First-principles data

Compound	Space group	System	Theory	Result
ordered Cd0.8Zn0.2Se0.4Te0.6(010) slab	No. 44	4.4 Å thick layer	r2SCAN	surface energy γ 0.3 J/m^2
YZnGe (yttrium zinc germanide)	No. 194	substitutional aluminum impurity at the zinc site, site fraction 1/12	r2SCAN+D3(BJ)-ATM	density of states within about 0.4 eV of the Fermi energy 0.238 states/eV per atom